DFT results

Calculations on MgZnSi2P4 [I-4] with LAK yield a calculated Eg^dir of 2.05 eV.
Calculations on GaTiTaO6 [P42nm] with HSE06 yield a calculated Eg^dir of 3.51 eV.
With HSE06, we obtain for Ti8O13 [R-3] a calculated Eg^dir of 0.64 eV.
With HSE06, we obtain for Mg4TeSe2S [P-4m2] a calculated Eg^dir of 3.01 eV and a bandgap calculated with spin–orbit coupling (SOC) of 2.75 eV.